Al2CS [#122] / DFT-LDA / mean electron effective mass 0.32 m_e
MnLaSbO6 [#149] / DFT-LDA / mean electron effective mass 1.12 m_e
HgRb4Sb2 [#166] / AK13 (remark: doubtful) / mean electron effective mass 2.99 m_e
NaInI4 (sodium tetraiodoindate) [#82] / r²SCAN / mean electron effective mass 0.88 m_e